DFT results

ruthenium aluminide (space group Pm-3m), B_i, ground-state configuration, B adjacent to 2 Al and 4 Ru by r²SCAN => q_Bader(B) -0.96 e, volume of the B atom's Bader basin 9.0 Å^3
clean W(110), B atom (in BH3; bonded to 3 H, and to 3 W of the surface) of reacted B2H6 (split into BH3 (on W), BH2 (on W) and H (on W)), 0.88 nm⁻² coverage by r²SCAN on r²SCAN+rVV10 geometries (remark: other products may be lower) => Bader effective charge of boron in the ground state 0.79 e, Q_Bader of B (final state, incl. core-hole charge) -0.63 e, Bader electrons gained by the adsorbate upon core-hole creation (overestimates the charge transfer) 0.99
bare Mo(110), B atom (bonded to 3 Cl, and to 3 Mo of the surface) of intact adsorbed BCl3, coverage 0.89 per nm² by r²SCAN on r²SCAN+rVV10 geometries (remark: at best metastable, as a reacted form is lower) => Bader effective charge of boron in the ground state 1.10 e, Q_Bader of B (final state, incl. core-hole charge) 0.00 e, Bader electrons gained by the adsorbate upon core-hole creation (overestimates the charge transfer) 0.87
BN (space group F-43m), Cu on B's site, charge -2, atom: B with 4 N at 1.48 to 1.59 Å, 2.6 Å from the defect by r²SCAN => ground-state partial charge on boron from Bader analysis 2.23 e, change in B Bader charge relative to the perfect crystal 0.00 e
zincblende gallium arsenide, B_As, charge -2, atom: B with 4 Ga at 2.08 Å, part of the defect by r²SCAN => ground-state partial charge on boron from Bader analysis -0.56 e
Rh (space group Fm-3m), interstitial B at the intrinsic stacking fault on (111) by r²SCAN => Bader charge on B at the most stable fault site 0.30 e, d_min(B–X) at the minimum-energy site in the fault, X = any neighbouring atom 2.011 angstrom, Q_Bader(B), far from the fault 0.31 e, shortest interatomic distance to B at a site far from the fault 2.028 angstrom, ΔV_rel at a site remote from the fault plane 8.8 Å^3
additional B atom in a-Ta2N, in one cell, at the highest saddle of the easiest endless path, with nearby atoms N 2.13, Ta 2.15, Ta 2.19, Ta 2.26, Ta 2.31, Ta 2.63 Å away by r²SCAN (remark: a learned potential made the glass) => Bader atomic charge q(B) -0.96 e, est. partial vol. of B 8.5 Å^3, largest displacement of any host atom (here Ta) 0.63 angstrom
hydroxylated α-Al2O3(0001) (15.3 bridging OH/nm²), B atom (in B2H5; bonded to 4 H and B) of the adsorbed product of the step O-H* + B2H6 → O-B2H5* + H2, 0.73 nm⁻² coverage by r²SCAN on r²SCAN+rVV10 geometries (remark: the product may have lower forms) => Bader effective charge of boron in the ground state 1.81 e, Q_Bader of B (final state, incl. core-hole charge) -0.11 e, Bader electrons gained by the adsorbate upon core-hole creation (overestimates the charge transfer) 0.19
aluminum (space group Fm-3m), B_i, most stable position, B coordination: 6 Al by r²SCAN => q_Bader(B) -3.57 e, volume of the B atom's Bader basin 22.1 Å^3
Si(100)(2×1) with 0.5 ML OH and 0.5 ML H paired on each dimer, with OH confined to one side of the row, B atom (bonded to 3 F, and to O of the surface) of intact adsorbed BF3, 0.85 nm⁻² coverage by r²SCAN on r²SCAN+rVV10 geometries => Bader effective charge of boron in the ground state 2.46 e, Q_Bader of B (final state, incl. core-hole charge) 2.33 e, Bader electrons gained by the adsorbate upon core-hole creation (overestimates the charge transfer) 0.40
niobium (space group Im-3m), boron interstitial at a coherent twin boundary (CTB) lying on (112), after shear displacement parallel to the boundary plane, starting from the ideal structure by r²SCAN => Bader charge on B at the most stable fault site -1.54 e, d_min(B–X) at the minimum-energy site in the fault, X = any neighbouring atom 2.117 angstrom, Q_Bader(B), far from the fault -1.57 e, shortest interatomic distance to B at a site far from the fault 2.104 angstrom, ΔV_rel at a site remote from the fault plane 10.8 Å^3
zincblende SiGe (space group F-43m), B_Ge-V_Si associate, an ordered alloy, charge +1, atom: B with 3 Si at 2.03 Å, part of the defect by r²SCAN => ground-state partial charge on boron from Bader analysis -1.49 e